* bixbyite In2O3 (Ia-3), N on O's site next to Sn on In's site, charge +1, spin 1/2, on the In site with 6 O at a mean 2.18 Å, about C1 symmetry, nucleus: In with 5 O at 2.13 to 2.33 Å and 1 N at 2.22 Å, 2.22 Å from the atom with the most spin: r2SCAN on HSE06 geometries (remark: the isotropic part lacks core polarization) ¹¹⁵In isotropic hyperfine constant -141 MHz, axial component of the ¹¹⁵In hyperfine tensor, (A∥ − a_iso)/2 -3.61 MHz
* zinc blende InP, defect pair of an In vacancy and a P antisite on the In site, charge 0, spin 1/2, about Cs symmetry, nucleus: In with 4 P at 2.55 to 2.58 Å, 2.55 Å from the atom with the most spin, mean of 2 alike: PBEsol on HSE06 geometries (remark: a lower, rearranged state exists; the isotropic part lacks core polarization) ¹¹⁵In isotropic hyperfine constant -65.4 MHz, axial component of the ¹¹⁵In hyperfine tensor, (A∥ − a_iso)/2 3.09 MHz
* InGaZnO4 (No. 10), Os-for-Ga substitution, Ga and Zn ordered in rows, charge 0, spin 3/2, about Cs symmetry, nucleus: In with 6 O at 2.14 to 2.24 Å, 3.63 Å from the atom with the most spin, mean of 2 alike: r2SCAN on HSE06 geometries (remark: rough, as it's sensitive to the k-mesh; the isotropic part lacks core polarization) ¹¹⁵In isotropic hyperfine constant 16.8 MHz, axial component of the ¹¹⁵In hyperfine tensor, (A∥ − a_iso)/2 1.03 MHz